titanium aluminum platinum phosphide TiAlPt10P2 (I4/mmm, No. 139) | HSE06 hybrid DFT (remark: doubtful: it includes the strain energy of another functional's geometry) | energy of formation: -0.8 eV per atom
TaWSi3C5 (P3m1, No. 156) | HSE06 hybrid DFT (remark: doubtful: it includes the strain energy of another functional's geometry) | energy of formation: 0.0 eV per atom
ordered LiSn0.5Ge0.5Te2 (Cm, No. 8) | DFT-LDA | energy of formation: -0.4 eV per atom
Fe3CoPt2Ni2 intermetallic (Pmmm, No. 47) | DFT (PBEsol) | energy of formation: -0.1 eV per atom
yttrium phosphide Y2P (P4/nmm, No. 129) | r2SCAN meta-GGA | energy of formation: -1.1 eV per atom
Li3MgGa4 (P-4m2) | DFT (PBEsol) | energy of formation: -0.2 eV per atom
Y2AlSi (Amm2) | HSE06 hybrid DFT (remark: doubtful: it includes the strain energy of another functional's geometry) | energy of formation: -0.8 eV per atom
Pb4Ge7C5 (Pm) | optB86b-vdW (remark: doubtful: it includes the strain energy of another functional's geometry) | energy of formation: 0.6 eV per atom
Ni2Cu4SnBi7 (Pm) | AM05 (remark: doubtful: it includes the strain energy of another functional's geometry) | energy of formation: 0.2 eV per atom
Sc4NiPt2Au intermetallic (R-3m, No. 166) | DFT (PBEsol) | energy of formation: -0.9 eV per atom
PbClI (Pnma, No. 62) | rev-vdW-DF2 | energy of formation: -1.1 eV per atom
YGe (P63/mmc), started as wurtzite | r2SCAN meta-GGA | energy of formation: -0.4 eV per atom